{"formula": "monoclinic HfO2", "case": "Tc replacing Hf, spin-polarized, total moment 0 μB at charge state -3 and 1 μB at charge state -4, not the lowest-energy structure but a metastable one at charge state -3", "xc": "r²SCAN", "remark": "one charge is never the lowest (negative U); a lower electronic state was found; such energies were too low in their lab check", "E_em for electron capture at q = -3 (vertical, if radiative) [eV]": 0.48, "E_opt (vertical), electron photoionization to the conduction band from charge -4 [eV]": 2.43}